First-principles data

formula	system	method	remark	result
gaseous TaF4(SMe)	name: tetrafluoro(methanethiolato)tantalum	ωB97M-V//ωB97X-D3(BJ)	-	Ta 5d contribution to the orbital occupied by the extra electron at the optimized anion geometry 70 %; F 2p contribution to the orbital occupied by the extra electron at the optimized anion geometry 14 %; proportion of the added electron's orbital lying outside the occupied shells of the free atoms at the optimized anion geometry 10 %; RMS radius of the excess-electron orbital in the relaxed anion 1.6 angstrom
gaseous Ta(NtBu)(OH)2	name: (tert-butylimido)dihydroxotantalum	ωB97M-V//ωB97X-D3(BJ)	-	Ta 5d contribution to the orbital occupied by the extra electron at the optimized anion geometry 52 %; Ta 6s contribution to the orbital occupied by the extra electron at the optimized anion geometry 43 %; RMS radius of the excess-electron orbital in the relaxed anion 2.0 angstrom
gaseous Ta(NtBu)(NEt2)2	name: (tert-butylimido)bis(diethylamido)tantalum	ωB97M-V//ωB97X-D3(BJ)	-	Ta 5d contribution to the orbital occupied by the extra electron at the optimized anion geometry 61 %; Ta 6s contribution to the orbital occupied by the extra electron at the optimized anion geometry 33 %; RMS radius of the excess-electron orbital in the relaxed anion 2.0 angstrom
gaseous TaMe2	name: dimethyltantalum	ωB97M-V//ωB97X-D3(BJ)	a ground state's spin is unsure	Ta 5d contribution to the orbital occupied by the extra electron at the optimized anion geometry 96 %; RMS radius of the excess-electron orbital in the relaxed anion 1.5 angstrom
gaseous Ta(NtBu)(NH2)3	name: triamido(tert-butylimido)tantalum	ωB97M-V//ωB97X-D3(BJ)	the ion is at best metastable	Ta 5d contribution to the orbital occupied by the extra electron at the optimized anion geometry 68 %; Ta 6s contribution to the orbital occupied by the extra electron at the optimized anion geometry 13 %; H 1s contribution to the orbital occupied by the extra electron at the optimized anion geometry 8 %; proportion of the added electron's orbital lying outside the occupied shells of the free atoms at the optimized anion geometry 5 %; RMS radius of the excess-electron orbital in the relaxed anion 1.9 angstrom
gaseous TaS	name: tantalum monosulfide	ωB97M-V//ωB97X-D3(BJ)	spin-contaminated	Ta 5d contribution to the orbital occupied by the extra electron at the optimized anion geometry 99 %; RMS radius of the excess-electron orbital in the relaxed anion 1.4 angstrom
gaseous Ta(O)Me	name: methyloxotantalum	ωB97M-V//ωB97X-D3(BJ)	-	Ta 5d contribution to the orbital occupied by the extra electron at the optimized anion geometry 80 %; Ta 6s contribution to the orbital occupied by the extra electron at the optimized anion geometry 12 %; proportion of the added electron's orbital lying outside the occupied shells of the free atoms at the optimized anion geometry 5 %; RMS radius of the excess-electron orbital in the relaxed anion 1.6 angstrom
gaseous Ta(NEtMe)2	name: bis(ethylmethylamido)tantalum	ωB97M-V//ωB97X-D3(BJ)	a ground state's spin is unsure	Ta 5d contribution to the orbital occupied by the extra electron at the optimized anion geometry 92 %; RMS radius of the excess-electron orbital in the relaxed anion 1.6 angstrom
gaseous TaHF4	name: tetrafluorohydridotantalum	ωB97M-V//ωB97X-D3(BJ)	-	Ta 5d contribution to the orbital occupied by the extra electron at the optimized anion geometry 71 %; F 2p contribution to the orbital occupied by the extra electron at the optimized anion geometry 12 %; Ta 6s contribution to the orbital occupied by the extra electron at the optimized anion geometry 8 %; proportion of the added electron's orbital lying outside the occupied shells of the free atoms at the optimized anion geometry 6 %; RMS radius of the excess-electron orbital in the relaxed anion 1.5 angstrom
gaseous Ta(OH)3	name: trihydroxotantalum	ωB97M-V//ωB97X-D3(BJ)	the ion is at best metastable	Ta 5d contribution to the orbital occupied by the extra electron at the optimized anion geometry 89 %; O 2p contribution to the orbital occupied by the extra electron at the optimized anion geometry 4 %; proportion of the added electron's orbital lying outside the occupied shells of the free atoms at the optimized anion geometry 4 %; RMS radius of the excess-electron orbital in the relaxed anion 1.4 angstrom